DFT results

Pb₂LiNaS₃ in Cm by LAK (remark: doubtful: it includes the strain energy of another functional's geometry) → formation energy referenced to the C2/m phases of Na₂Pb₂S₃ and Li₂Pb₂S₃ 15.06 meV atom⁻¹